PBEsol run on Ca3Ni2Ge3 (Cmcm) finished: shear modulus = 35 GPa, Young's modulus = 88 GPa
r2SCAN run on Ga₃CuPr₂ (P3m1, #156) finished: shear modulus = 26 GPa, Young's modulus = 68 GPa
r2SCAN run on BaTe₂O₆ (Cmcm, #63) finished: shear modulus = 38 GPa, Young's modulus = 100 GPa
r2SCAN+rVV10 run on AgCd2GaS4 (I-42m) finished: shear modulus = 18 GPa, Young's modulus = 49 GPa